Al(CH$_3$O)I$_2$ adsorbed on Al-terminated D023-ZrAl$_3$(110) by detailed balance with unit sticking on optB88-vdW//rev-vdW-DF2 (remark: the same calculation in rev-vdW-DF2 missed its lab check on binding energies) → log10 k$_{des}$ (s⁻¹) at 200 °C -13.3, log10 k$_{des}$ (s⁻¹) at 300 °C -7.8, log10 k$_{des}$ (s⁻¹) at 400 °C -4.0
amorphous multicomponent oxide with In, Ga and Zn cations in a mole ratio of 3:2:1, O atom (neighbours Ga at 1.88 Å (which has 4 O), Zn at 2.07 Å (4 O), In at 2.10 Å (4 O), Zn at 2.49 Å (5 O); 2.48 Å from the defect) at an O vacancy (charge +2; the missing O was bonded to 1 In, 1 Ga and 2 Zn; nearest metals In at 2.2 Å, Zn at 2.3 Å, Ga at 2.5 Å, Zn at 2.6 Å and In at 3.6 Å) by HSE06 on r2SCAN geometries (remark: such values missed their lab check; a learned potential made the glass; includes a lasting rearrangement of the glass) → C_Q(¹⁷O) -4.81 MHz, η$_Q$ 0.78